## gaseous Zr(SiMe3)Cl3, name: trichloro(trimethylsilyl)zirconium
ωB97X-D3(BJ) results
Zr Hirshfeld charge: 0.53 e
Hirshfeld charge on the trimethylsilyl ligand: 0.00 e
Hirshfeld charge on each Cl atom: -0.17 e

## gaseous ZrCp2Cl, name: chlorobis(cyclopentadienyl)zirconium
ωB97X-D3(BJ) results
Zr Hirshfeld charge: 0.37 e
Hirshfeld (stockholder) charge per cyclopentadienyl fragment: -0.04 e
Cl Hirshfeld charge: -0.30 e
Hirshfeld spin density on Zr: 0.77
Hirshfeld spin population on each cyclopentadienyl ligand: 0.11
Hirshfeld spin density on Cl: 0.01

## gaseous Zr(NMe2)3⁻, singlet, anion of: tris(dimethylamido)zirconium
ωB97X-D3(BJ) results
remark: more diffuse functions might bind the anion more
Zr Hirshfeld charge: 0.13 e
q$_{Hirshfeld}$ per NMe2 ligand: -0.37 e

## gaseous ZrCl3(NEt2)⁻, doublet, anion of: trichloro(diethylamido)zirconium
ωB97X-D3(BJ) results
Zr Hirshfeld charge: 0.36 e
minimum Hirshfeld charge on a single Cl atom: -0.37 e
most positive Hirshfeld charge on a single Cl atom: -0.36 e
total Hirshfeld charge of the N(C2H5)2 fragment: -0.28 e
Hirshfeld spin density on Zr: 0.81
Hirshfeld spin population ρ$_{spin}$ of each Cl: 0.04

## gaseous ZrMe2⁻, doublet, anion of: dimethylzirconium
ωB97X-D3(BJ) results
Zr Hirshfeld charge: -0.20 e
q$_{Hirshfeld}$ per Me ligand: -0.40 e
Hirshfeld spin density on Zr: 0.98
Hirshfeld spin population of each methyl group bound to the central atom: 0.01

## gaseous ZrF4(OH2)⁺, doublet, in loosely held pieces, cation of: aquatetrafluorozirconium
ωB97X-D3(BJ) results
remark: DFT may falsely share the charge between the ion's pieces
Zr Hirshfeld charge: 1.19 e
minimum Hirshfeld charge on a single F atom: -0.21 e
most positive Hirshfeld charge on a single F atom: -0.14 e
Hirshfeld spin density on Zr: 0.00
Hirshfeld spin population ρ$_{spin}$ of each F: 0.00

## gaseous ZrF3(NH2)⁺, doublet, cation of: amidotrifluorozirconium
ωB97X-D3(BJ) results
Zr Hirshfeld charge: 1.21 e
Hirshfeld charge on each F atom: -0.21 e
Hirshfeld charge of the amido ligand: 0.42 e
Hirshfeld spin density on Zr: 0.04
Hirshfeld spin population ρ$_{spin}$ of each F: 0.00
Hirshfeld-integrated spin density on the amide (NH2) ligand: 0.95

## gaseous ZrCl4(NMe3)⁻, doublet, anion of: tetrachloro(trimethylamine)zirconium
ωB97X-D3(BJ) results
Zr Hirshfeld charge: 0.34 e
minimum Hirshfeld charge on a single Cl atom: -0.39 e
most positive Hirshfeld charge on a single Cl atom: -0.31 e
Hirshfeld charge on the trimethylamine ligand: 0.01 e
Hirshfeld spin density on Zr: 0.79
lowest Hirshfeld spin population on a single Cl atom: 0.02

## gaseous ZrCl4(C2H4)⁺, doublet, in loosely held pieces, cation of: tetrachloro(ethylene)zirconium
ωB97X-D3(BJ) results
remark: DFT may falsely share the charge between the ion's pieces
Zr Hirshfeld charge: 0.69 e
minimum Hirshfeld charge on a single Cl atom: -0.11 e
most positive Hirshfeld charge on a single Cl atom: 0.01 e
Hirshfeld spin density on Zr: 0.02
lowest Hirshfeld spin population on a single Cl atom: 0.00
highest Hirshfeld-partitioned spin population at a single Cl center: 0.24

## gaseous ZrClBr2⁺, singlet, cation of: dibromochlorozirconium
ωB97X-D3(BJ) results
Zr Hirshfeld charge: 0.95 e
Cl Hirshfeld charge: -0.02 e
Hirshfeld charge on each Br atom: 0.04 e

## gaseous ZrMe3, name: trimethylzirconium
ωB97X-D3(BJ) results
Zr Hirshfeld charge: 0.62 e
q$_{Hirshfeld}$ per Me ligand: -0.21 e
Hirshfeld spin density on Zr: 0.94
Hirshfeld spin population of each methyl group bound to the central atom: 0.02

## gaseous ZrO, name: zirconium monoxide
ωB97X-D3(BJ) results
remark: a ground state's spin is unsure
Zr Hirshfeld charge: 0.45 e
O Hirshfeld charge: -0.45 e

## gaseous ZrCl(OH), name: chloro(hydroxo)zirconium
ωB97X-D3(BJ) results
remark: a ground state's spin is unsure
Zr Hirshfeld charge: 0.48 e
Cl Hirshfeld charge: -0.28 e
Hirshfeld partial charge of the OH fragment: -0.21 e
Hirshfeld spin density on Zr: 1.94
Hirshfeld spin density on Cl: 0.04
Hirshfeld spin population of the OH ligand: 0.03

## gaseous Zr(OMe)4⁺, doublet, cation of: tetramethoxozirconium
ωB97X-D3(BJ) results
Zr Hirshfeld charge: 0.96 e
least positive Hirshfeld partial charge on a methoxide ligand: -0.10 e
max q$_{Hirshfeld}$(OMe ligand): 0.36 e
Hirshfeld spin density on Zr: 0.01
lowest Hirshfeld spin density on a single methoxy group: 0.02
highest Hirshfeld spin population on any one OMe ligand: 0.96

## gaseous ZrH4⁺, doublet, rearranged, cation of: zirconium tetrahydride
ωB97X-D3(BJ) results
Zr Hirshfeld charge: 1.13 e
minimum Hirshfeld charge on a single H atom: -0.11 e
most positive Hirshfeld charge on a single H atom: 0.05 e
Hirshfeld spin density on Zr: 0.96
lowest Hirshfeld spin population on a single H atom: 0.00
highest Hirshfeld-partitioned spin population at a single H center: 0.02

## gaseous Zr(OEt)4, name: tetraethoxozirconium
ωB97X-D3(BJ) results
Zr Hirshfeld charge: 0.84 e
Hirshfeld charge on each ethoxo ligand: -0.21 e